Simulation summary

Sc6AsN5 (space group P31m), +1% biaxial strain in the (0001) plane
functional: HSE06
perpendicular strain ε_⊥ along the (0001) normal: -1.638 %

Sc₆O (space group P-31m), under biaxial strain of -1.2% in the (0001) plane
functional: r2SCAN
perpendicular strain ε_⊥ along the (0001) normal: 0.652 %